Simulation summary

ordered Ga$_{0.75}$Al$_{0.25}$P (space group P$\bar{4}$3m) | r²SCAN | specific heat c at T = 300 K 0.477 J/(g K)
normal spinel magnesium indium sulfide | r²SCAN | specific heat c at T = 300 K 0.420 J/(g K)
GeSe$_2$O$_6$ (space group Pa$\bar{3}$) | r²SCAN | specific heat c at T = 300 K 0.500 J/(g K)
ordered Ga$_{0.25}$Al$_{0.75}$As (space group P$\bar{4}$3m) | r²SCAN | specific heat c at T = 300 K 0.397 J/(g K)